First-principles data

## the reaction CH3NC(CH3)O* → CH3C(O)NCH2* + H* on Ru(10-15)
rev-vdW-DF2 results
remark: this method missed its lab check
activation energy from the adsorbed reactant: 0.76 eV